tetragonal LaC2 [I4/mmm], r2SCAN structure / LAK + Boltzmann transport with a constant relaxation time (remark: the same calculation in r2SCAN missed its lab check on Hall coefficients for a constant mean free path) / low-field ordinary Hall constant at 295 K for a field applied along the a direction (positive if hole-like): -3.11 ×10⁻¹⁰ m³/C / low-field ordinary R_H (295 K, H ∥ c): -2.30 ×10⁻¹⁰ m³/C / ordinary Hall coefficient R_0 in the weak-field limit at 295 K, averaged over directions (negative for electron-like carriers): -2.84 ×10⁻¹⁰ m³/C
PdTe2 [P-3m1], r2SCAN-optimized geometry / LAK + Boltzmann transport with a constant mean free path (remark: the same calculation in r2SCAN missed its lab check; without dispersion, so weakly bound layers or chains may lie too far apart) / low-field ordinary Hall constant at 295 K for a field applied along the a direction (positive if hole-like): -4.23 ×10⁻¹⁰ m³/C / low-field ordinary R_H (295 K, H ∥ c): -4.63 ×10⁻¹⁰ m³/C / ordinary Hall coefficient R_0 in the weak-field limit at 295 K, averaged over directions (negative for electron-like carriers): -4.36 ×10⁻¹⁰ m³/C
Ca3Ir4Ge4 [I-43m], r2SCAN-optimized geometry / r²SCAN+SOC + Boltzmann transport with a constant mean free path (remark: the same calculation in r2SCAN missed its lab check) / weak-field ordinary Hall coefficient at 295 K: -0.225 ×10⁻¹⁰ m³/C
SrAl2H2 [P-3m1], r2SCAN-optimized geometry / LAK + Boltzmann transport with a constant relaxation time (remark: the same calculation in r2SCAN missed its lab check on Hall coefficients for a constant mean free path; its Fermi surface is small, so slight doping could change this greatly; the mean Hall coefficient's sign depends on the scattering that is assumed) / low-field ordinary Hall constant at 295 K for a field applied along the a direction (positive if hole-like): -68.4 ×10⁻¹⁰ m³/C / low-field ordinary R_H (295 K, H ∥ c): 216 ×10⁻¹⁰ m³/C / ordinary Hall coefficient R_0 in the weak-field limit at 295 K, averaged over directions (negative for electron-like carriers): 26.4 ×10⁻¹⁰ m³/C
β-LuAlB4, crystal structure from r2SCAN, cell edges c, a, b in order of increasing length / HSE06 + Boltzmann transport with a constant relaxation time (remark: the same calculation in r2SCAN missed its lab check on Hall coefficients for a constant mean free path; so anisotropic that a polycrystal's value can lie far from the mean) / low-field ordinary Hall constant at 295 K for a field applied along the a direction (positive if hole-like): -1.29 ×10⁻¹⁰ m³/C / ordinary Hall coefficient for B ∥ b and ω_cτ ≪ 1 at 295 K (R_H < 0 for electrons): 2.75 ×10⁻¹⁰ m³/C / low-field ordinary R_H (295 K, H ∥ c): -6.27 ×10⁻¹⁰ m³/C / ordinary Hall coefficient R_0 in the weak-field limit at 295 K, averaged over directions (negative for electron-like carriers): -1.60 ×10⁻¹⁰ m³/C
bcc Na, r2SCAN-optimized geometry / LAK + Boltzmann transport with a constant relaxation time (remark: the same calculation in r2SCAN missed its lab check on Hall coefficients for a constant mean free path) / weak-field ordinary Hall coefficient at 295 K: -2.35 ×10⁻¹⁰ m³/C
CaIr2Ge2 [I4/mmm], r2SCAN-optimized geometry / r²SCAN + Boltzmann transport with a constant mean free path (remark: this method missed its lab check; the bands' parts of the mean Hall coefficient nearly cancel, so unequal scattering could change even its sign) / low-field ordinary Hall constant at 295 K for a field applied along the a direction (positive if hole-like): 2.43 ×10⁻¹⁰ m³/C / low-field ordinary R_H (295 K, H ∥ c): -3.24 ×10⁻¹⁰ m³/C / ordinary Hall coefficient R_0 in the weak-field limit at 295 K, averaged over directions (negative for electron-like carriers): 0.538 ×10⁻¹⁰ m³/C
LaNiSi [I4_1md], r2SCAN-optimized geometry / r²SCAN + Boltzmann transport with a constant mean free path (remark: this method missed its lab check; a component's sign depends on the scattering that is assumed) / low-field ordinary Hall constant at 295 K for a field applied along the a direction (positive if hole-like): 2.92 ×10⁻¹⁰ m³/C / low-field ordinary R_H (295 K, H ∥ c): -1.15 ×10⁻¹⁰ m³/C / ordinary Hall coefficient R_0 in the weak-field limit at 295 K, averaged over directions (negative for electron-like carriers): 1.56 ×10⁻¹⁰ m³/C
Hf5CuSb3 [P6_3/mcm], r2SCAN-optimized geometry / LAK + Boltzmann transport with a constant relaxation time (remark: the same calculation in r2SCAN missed its lab check on Hall coefficients for a constant mean free path; so anisotropic that a polycrystal's value can lie far from the mean) / low-field ordinary Hall constant at 295 K for a field applied along the a direction (positive if hole-like): 4.77 ×10⁻¹⁰ m³/C / low-field ordinary R_H (295 K, H ∥ c): -20.4 ×10⁻¹⁰ m³/C / ordinary Hall coefficient R_0 in the weak-field limit at 295 K, averaged over directions (negative for electron-like carriers): -3.61 ×10⁻¹⁰ m³/C
Hf2Al [I4/mcm], r2SCAN-optimized geometry / LAK + Boltzmann transport with a constant relaxation time (remark: the same calculation in r2SCAN missed its lab check on Hall coefficients for a constant mean free path; so anisotropic that a polycrystal's value can lie far from the mean) / low-field ordinary Hall constant at 295 K for a field applied along the a direction (positive if hole-like): 1.25 ×10⁻¹⁰ m³/C / low-field ordinary R_H (295 K, H ∥ c): 7.01 ×10⁻¹⁰ m³/C / ordinary Hall coefficient R_0 in the weak-field limit at 295 K, averaged over directions (negative for electron-like carriers): 3.17 ×10⁻¹⁰ m³/C
Ti5Al2C3 [R-3m], r2SCAN structure / HSE06 + Boltzmann transport with a constant relaxation time (remark: the same calculation in r2SCAN missed its lab check on Hall coefficients for a constant mean free path; so anisotropic that a polycrystal's value can lie far from the mean) / low-field ordinary Hall constant at 295 K for a field applied along the a direction (positive if hole-like): -6.18 ×10⁻¹⁰ m³/C / low-field ordinary R_H (295 K, H ∥ c): 1.91 ×10⁻¹⁰ m³/C / ordinary Hall coefficient R_0 in the weak-field limit at 295 K, averaged over directions (negative for electron-like carriers): -3.48 ×10⁻¹⁰ m³/C
Y3Ge4 [Cmcm], r2SCAN structure, axes a < b < c / r²SCAN + Boltzmann transport with a constant relaxation time (remark: this method missed its lab check on Hall coefficients for a constant mean free path) / low-field ordinary Hall constant at 295 K for a field applied along the a direction (positive if hole-like): 7.26 ×10⁻¹⁰ m³/C / ordinary Hall coefficient for B ∥ b and ω_cτ ≪ 1 at 295 K (R_H < 0 for electrons): 11.6 ×10⁻¹⁰ m³/C / low-field ordinary R_H (295 K, H ∥ c): 10.3 ×10⁻¹⁰ m³/C / ordinary Hall coefficient R_0 in the weak-field limit at 295 K, averaged over directions (negative for electron-like carriers): 9.75 ×10⁻¹⁰ m³/C
BaNi2P2 [I4/mmm], r2SCAN-optimized geometry / LAK + Boltzmann transport with a constant relaxation time (remark: the same calculation in r2SCAN missed its lab check on Hall coefficients for a constant mean free path; a component's sign depends on the scattering that is assumed; so anisotropic that a polycrystal's value can lie far from the mean) / low-field ordinary Hall constant at 295 K for a field applied along the a direction (positive if hole-like): -0.745 ×10⁻¹⁰ m³/C / low-field ordinary R_H (295 K, H ∥ c): -0.311 ×10⁻¹⁰ m³/C / ordinary Hall coefficient R_0 in the weak-field limit at 295 K, averaged over directions (negative for electron-like carriers): -0.601 ×10⁻¹⁰ m³/C
Ti2Ga3 [P4/m], r2SCAN-optimized geometry / PBEsol + Boltzmann transport with a constant relaxation time (remark: the same calculation in r2SCAN missed its lab check on Hall coefficients for a constant mean free path; the mean Hall coefficient's sign depends on the scattering that is assumed) / low-field ordinary Hall constant at 295 K for a field applied along the a direction (positive if hole-like): -0.677 ×10⁻¹⁰ m³/C / low-field ordinary R_H (295 K, H ∥ c): -2.60 ×10⁻¹⁰ m³/C / ordinary Hall coefficient R_0 in the weak-field limit at 295 K, averaged over directions (negative for electron-like carriers): -1.32 ×10⁻¹⁰ m³/C
body-centered cubic Hg, r2SCAN-optimized geometry / HSE06 + Boltzmann transport with a constant relaxation time (remark: the same calculation in r2SCAN missed its lab check on Hall coefficients for a constant mean free path; the lattice has imaginary phonons at 295 K in one or more functionals) / weak-field ordinary Hall coefficient at 295 K: -4.88 ×10⁻¹⁰ m³/C
CsHg2 [Imma], structure optimized with r2SCAN, axes chosen so that c > b > a / r²SCAN + Boltzmann transport with a constant mean free path (remark: this method missed its lab check; a component's sign depends on the scattering that is assumed; the bands' parts of the mean Hall coefficient nearly cancel, so unequal scattering could change even its sign) / low-field ordinary Hall constant at 295 K for a field applied along the a direction (positive if hole-like): -3.90 ×10⁻¹⁰ m³/C / ordinary Hall coefficient for B ∥ b and ω_cτ ≪ 1 at 295 K (R_H < 0 for electrons): -2.81 ×10⁻¹⁰ m³/C / low-field ordinary R_H (295 K, H ∥ c): 3.20 ×10⁻¹⁰ m³/C / ordinary Hall coefficient R_0 in the weak-field limit at 295 K, averaged over directions (negative for electron-like carriers): -1.17 ×10⁻¹⁰ m³/C
Lu5Pb3 [P6_3/mcm], r2SCAN-optimized geometry / LAK + Boltzmann transport with a constant relaxation time (remark: the same calculation in r2SCAN missed its lab check on Hall coefficients for a constant mean free path) / low-field ordinary Hall constant at 295 K for a field applied along the a direction (positive if hole-like): -17.4 ×10⁻¹⁰ m³/C / low-field ordinary R_H (295 K, H ∥ c): -5.55 ×10⁻¹⁰ m³/C / ordinary Hall coefficient R_0 in the weak-field limit at 295 K, averaged over directions (negative for electron-like carriers): -13.4 ×10⁻¹⁰ m³/C
Pd5InP [P4/mmm], r2SCAN-optimized geometry / HSE06 + Boltzmann transport with a constant mean free path (remark: the same calculation in r2SCAN missed its lab check; a component's sign depends on the scattering that is assumed) / low-field ordinary Hall constant at 295 K for a field applied along the a direction (positive if hole-like): -3.03 ×10⁻¹⁰ m³/C / low-field ordinary R_H (295 K, H ∥ c): 5.30 ×10⁻¹⁰ m³/C / ordinary Hall coefficient R_0 in the weak-field limit at 295 K, averaged over directions (negative for electron-like carriers): -0.255 ×10⁻¹⁰ m³/C
NbRhSi [Pnma], r2SCAN structure, axes b < a < c / r²SCAN + Boltzmann transport with a constant relaxation time (remark: this method missed its lab check on Hall coefficients for a constant mean free path; the mean Hall coefficient's sign depends on the scattering that is assumed) / low-field ordinary Hall constant at 295 K for a field applied along the a direction (positive if hole-like): -2.57 ×10⁻¹⁰ m³/C / ordinary Hall coefficient for B ∥ b and ω_cτ ≪ 1 at 295 K (R_H < 0 for electrons): 0.022 ×10⁻¹⁰ m³/C / low-field ordinary R_H (295 K, H ∥ c): -19.0 ×10⁻¹⁰ m³/C / ordinary Hall coefficient R_0 in the weak-field limit at 295 K, averaged over directions (negative for electron-like carriers): -7.17 ×10⁻¹⁰ m³/C
BaAl2Si2 [I4/mmm], r2SCAN-optimized geometry / HSE06 + Boltzmann transport with a constant mean free path (remark: the same calculation in r2SCAN missed its lab check; a component's sign depends on the scattering that is assumed) / low-field ordinary Hall constant at 295 K for a field applied along the a direction (positive if hole-like): 16.7 ×10⁻¹⁰ m³/C / low-field ordinary R_H (295 K, H ∥ c): 0.178 ×10⁻¹⁰ m³/C / ordinary Hall coefficient R_0 in the weak-field limit at 295 K, averaged over directions (negative for electron-like carriers): 11.2 ×10⁻¹⁰ m³/C
Li2Pd3B [P4_332], r2SCAN-optimized geometry / LAK + Boltzmann transport with a constant mean free path (remark: the same calculation in r2SCAN missed its lab check) / weak-field ordinary Hall coefficient at 295 K: -6.70 ×10⁻¹⁰ m³/C
SrPd4B [Pnma], r2SCAN structure, axes b < a < c / HSE06 + Boltzmann transport with a constant relaxation time (remark: the same calculation in r2SCAN missed its lab check on Hall coefficients for a constant mean free path; the mean Hall coefficient's sign depends on the scattering that is assumed; so anisotropic that a polycrystal's value can lie far from the mean) / low-field ordinary Hall constant at 295 K for a field applied along the a direction (positive if hole-like): 3.09 ×10⁻¹⁰ m³/C / ordinary Hall coefficient for B ∥ b and ω_cτ ≪ 1 at 295 K (R_H < 0 for electrons): -5.16 ×10⁻¹⁰ m³/C / low-field ordinary R_H (295 K, H ∥ c): -10.5 ×10⁻¹⁰ m³/C / ordinary Hall coefficient R_0 in the weak-field limit at 295 K, averaged over directions (negative for electron-like carriers): -4.20 ×10⁻¹⁰ m³/C
YCd3 [Cmcm], crystal structure from r2SCAN, cell edges c, a, b in order of increasing length / LAK + Boltzmann transport with a constant relaxation time (remark: the same calculation in r2SCAN missed its lab check on Hall coefficients for a constant mean free path; the mean Hall coefficient's sign depends on the scattering that is assumed) / low-field ordinary Hall constant at 295 K for a field applied along the a direction (positive if hole-like): -1.26 ×10⁻¹⁰ m³/C / ordinary Hall coefficient for B ∥ b and ω_cτ ≪ 1 at 295 K (R_H < 0 for electrons): -1.14 ×10⁻¹⁰ m³/C / low-field ordinary R_H (295 K, H ∥ c): 0.639 ×10⁻¹⁰ m³/C / ordinary Hall coefficient R_0 in the weak-field limit at 295 K, averaged over directions (negative for electron-like carriers): -0.589 ×10⁻¹⁰ m³/C
Sc2Os5B4 [Pbam], crystal structure from r2SCAN, cell edges c, a, b in order of increasing length / r²SCAN+SOC + Boltzmann transport with a constant relaxation time (remark: the same calculation in r2SCAN missed its lab check on Hall coefficients for a constant mean free path; so anisotropic that a polycrystal's value can lie far from the mean) / low-field ordinary Hall constant at 295 K for a field applied along the a direction (positive if hole-like): 9.23 ×10⁻¹⁰ m³/C / ordinary Hall coefficient for B ∥ b and ω_cτ ≪ 1 at 295 K (R_H < 0 for electrons): -27.9 ×10⁻¹⁰ m³/C / low-field ordinary R_H (295 K, H ∥ c): -9.71 ×10⁻¹⁰ m³/C / ordinary Hall coefficient R_0 in the weak-field limit at 295 K, averaged over directions (negative for electron-like carriers): -9.47 ×10⁻¹⁰ m³/C
Cs2In3 [I4/mmm], r2SCAN-optimized geometry / r²SCAN + Boltzmann transport with a constant relaxation time (remark: this method missed its lab check on Hall coefficients for a constant mean free path; its Fermi surface is small, so slight doping could change this greatly; it has a gap, or nearly one, in some functional, so may be no metal; the mean Hall coefficient's sign depends on the scattering that is assumed; may not be converged; so anisotropic that a polycrystal's value can lie far from the mean) / low-field ordinary Hall constant at 295 K for a field applied along the a direction (positive if hole-like): 133 ×10⁻¹⁰ m³/C / low-field ordinary R_H (295 K, H ∥ c): -2340 ×10⁻¹⁰ m³/C / ordinary Hall coefficient R_0 in the weak-field limit at 295 K, averaged over directions (negative for electron-like carriers): -690 ×10⁻¹⁰ m³/C
BiPd2O4 [P-1], r2SCAN structure, axes a < b < c / r²SCAN+SOC + Boltzmann transport with a constant relaxation time (remark: the same calculation in r2SCAN missed its lab check on Hall coefficients for a constant mean free path; it has a gap, or nearly one, in some functional, so may be no metal; a component's sign depends on the scattering that is assumed; so anisotropic that a polycrystal's value can lie far from the mean) / ordinary Hall coefficient R_0 in the weak-field limit at 295 K, averaged over directions (negative for electron-like carriers): -27.1 ×10⁻¹⁰ m³/C
SrPd2Ge2 [I4/mmm], r2SCAN structure / LAK + Boltzmann transport with a constant relaxation time (remark: the same calculation in r2SCAN missed its lab check on Hall coefficients for a constant mean free path) / low-field ordinary Hall constant at 295 K for a field applied along the a direction (positive if hole-like): 1.76 ×10⁻¹⁰ m³/C / low-field ordinary R_H (295 K, H ∥ c): -0.056 ×10⁻¹⁰ m³/C / ordinary Hall coefficient R_0 in the weak-field limit at 295 K, averaged over directions (negative for electron-like carriers): 1.16 ×10⁻¹⁰ m³/C
L12 ScGa3, r2SCAN-optimized geometry / LAK + Boltzmann transport with a constant mean free path (remark: the same calculation in r2SCAN missed its lab check) / weak-field ordinary Hall coefficient at 295 K: -2.39 ×10⁻¹⁰ m³/C
fluorite-type PtIn2, r2SCAN-optimized geometry / LAK + Boltzmann transport with a constant relaxation time (remark: the same calculation in r2SCAN missed its lab check on Hall coefficients for a constant mean free path) / weak-field ordinary Hall coefficient at 295 K: 1.37 ×10⁻¹⁰ m³/C
YIr4B4 [P4_2/n], r2SCAN-optimized geometry / r²SCAN + Boltzmann transport with a constant mean free path (remark: this method missed its lab check; so anisotropic that a polycrystal's value can lie far from the mean) / low-field ordinary Hall constant at 295 K for a field applied along the a direction (positive if hole-like): 5.55 ×10⁻¹⁰ m³/C / low-field ordinary R_H (295 K, H ∥ c): 0.465 ×10⁻¹⁰ m³/C / ordinary Hall coefficient R_0 in the weak-field limit at 295 K, averaged over directions (negative for electron-like carriers): 3.86 ×10⁻¹⁰ m³/C
L12 YPd3 [Pm-3m], r2SCAN structure / r²SCAN+SOC + Boltzmann transport with a constant mean free path (remark: the same calculation in r2SCAN missed its lab check) / weak-field ordinary Hall coefficient at 295 K: 1.43 ×10⁻¹⁰ m³/C
CrB-type YSi, crystal structure from r2SCAN, cell edges c, a, b in order of increasing length / r²SCAN + Boltzmann transport with a constant mean free path (remark: this method missed its lab check; so anisotropic that a polycrystal's value can lie far from the mean) / low-field ordinary Hall constant at 295 K for a field applied along the a direction (positive if hole-like): 0.291 ×10⁻¹⁰ m³/C / ordinary Hall coefficient for B ∥ b and ω_cτ ≪ 1 at 295 K (R_H < 0 for electrons): 2.45 ×10⁻¹⁰ m³/C / low-field ordinary R_H (295 K, H ∥ c): 0.921 ×10⁻¹⁰ m³/C / ordinary Hall coefficient R_0 in the weak-field limit at 295 K, averaged over directions (negative for electron-like carriers): 1.22 ×10⁻¹⁰ m³/C